{"compound": "the gas-phase dissociative ionization e⁻ + OsOF2 → OsOF + F⁺ + 2 e⁻", "method": "r2SCAN-D4//ωB97X-D3(BJ)", "remark": "not checked against measurements", "thermochemical threshold Eth(0 K) [eV]": 22.70}
{"compound": "the gas-phase ion-pair formation e⁻ + MnI(CO) → Mn(CO)⁺ + I⁻ + e⁻", "method": "CCSD(T)//ωB97X-D3(BJ)", "remark": "not checked against measurements; spin-contaminated", "thermochemical threshold Eth(0 K) [eV]": 6.54}
{"compound": "Mg(O2CH)⁺ + O2CH + 2e⁻ channel in electron ionization of gas-phase Mg(O2CH)2", "method": "r2SCAN-D4//ωB97X-D3(BJ)", "remark": "not checked against measurements", "thermochemical threshold Eth(0 K) [eV]": 12.31}
{"compound": "gas-phase dissociative electron attachment e⁻ + InMeF(dmp) → InMeF + dmp⁻", "system": "dmp: 3-dimethylaminopropyl", "method": "PBE0-D3(BJ)//ωB97X-D3(BJ)", "remark": "not checked against measurements", "thermochemical threshold Eth(0 K) [eV]": 3.29}